Simulation summary

Q: What does DFT-r2SCAN give for the interface between crystalline MoTiC2 and a-HfO2, interfacial oxygen 2 nm⁻² (remark: a learned potential made the glass; this method failed its lab check)?
A: The gate electrode EWF is 5.257 eV.